Formula	Symmetry	Case	Functional	Closest Ar-Ti contact [Å]	Ar–vacancy distance (vacancy on the nearest ideal Ti site) [Å]	Site-to-site distance d for the Ar jump [Å]
titanium	P6<sub>3</sub>/mmc	interstitial Ar diffusion, 2D migration within the (001) plane, highest saddle point, Ar with 6 Ti neighbours, host Ti relaxed off-site	r2SCAN	2.27	1.43	2.94